r²SCAN gives Pd3Au2Bi2 (space group C2/m) a nearest-neighbour bond length d(Pd–Bi) of 2.76 angstrom and a nearest-neighbour bond length d(Pd–Au) of 2.84 angstrom.